Calculated properties

With HSE, we obtain for the (100) surface of Au2Pd3Sn2 [C2/m] (9.0 Å film) a theoretical band gap of 0.00 eV.

With r2SCAN+D3(BJ), we obtain for a neutral tellurium monovacancy (site 2 of 2) in a sheet of Mo₂SSeTe₂ (36-atom simulation cell, with respect to the elemental phases) a formation energy of 2.30 eV.